DFT results

- RuCl₂(CO)₂* dissociation into RuCl₂(CO)* and CO* on O-precovered Ru(0001) (9.8 O/nm²), surface cell area 1.02 nm²: harmonic transition-state theory on r2SCAN+rVV10//rev-vdW-DF2 (remark: the same calculation in rev-vdW-DF2 missed its lab check on clean surfaces' barriers; the barrier may be too high, as the path starts above the reactants' lowest state) lg(k_fwd/s⁻¹) at 200 °C 1.9, lg(k_fwd/s⁻¹) at 300 °C 3.8, lg(k_fwd/s⁻¹) at 400 °C 5.2